[r2SCAN+rVV10] free-standing HfO₂ slab (parent phase: tetragonal P42/nmc, orientation: (110), cation layers: 6), indexed on a 3.6 × 3.6 × 5.2 Å cell, with 2 × (O replaced by NH) on each face per 26 Å² cell (remark: not checked against measurements; it may have no barrier to the lower form; only metastable): surface stress along the cell's 5.04 Å edge (positive if tensile) = 2.42 N/m, surface stress perpendicular to the cell's 5.04 Å edge (positive if tensile) = 4.86 N/m, magnitude of the shear surface stress along the cell's 5.04 Å edge = 0.04 N/m